Computed values

PET-MAD-S 1.6 (machine-learned potential) run on BaTeH6 in C2 finished: volume = 14.0 Å³ per atom
LAK run on HfTi2SiC4 in P3m1 finished: volume = 13.4 Å³ per atom